Sc(AsF6)F2 in P21/c by r2SCAN+rVV10 => net magnetic moment μ 0.00 Bohr magnetons per atom
MgB3C2N in C2/c by r2SCAN => net magnetic moment μ 0.00 Bohr magnetons per atom
cubic Cs3Sb in Fm-3m by r2SCAN+rVV10 => net magnetic moment μ 0.00 Bohr magnetons per atom
ZnB4Sb3 in Cmcm by r2SCAN+rVV10 => net magnetic moment μ 0.00 Bohr magnetons per atom
Th2NiP2 in P63/mmc by r2SCAN => net magnetic moment μ 0.00 Bohr magnetons per atom
In3Ga4V9O24 in P-3m1 by r2SCAN+U (remark: the magnetic order is undecided) => net magnetic moment μ 0.00 Bohr magnetons per atom
Sc2GaO4 in P-3 by r2SCAN => net magnetic moment μ 0.00 Bohr magnetons per atom
Ni2HfO5 in Pbam by r2SCAN+U => net magnetic moment μ 0.00 Bohr magnetons per atom